Computed values

Calculations on a free-standing (-111) film of 6 cation layers cut from monoclinic (P21/c) ZrO2 (bare, doped with 2 In for Zr and 1 O vacancy per 44 Å² cell, dopants in the second cation layer) with PBEsol on r2SCAN+rVV10 geometries (remark: not checked against measurements; includes a move of the O vacancy to the surface) yield a solution energy per indium atom from bixbyite In2O3, releasing monoclinic ZrO2 of 0.719 eV per In and a change in vacuum-level offset upon doping (face nearer the dopants minus far face) of -0.67 eV.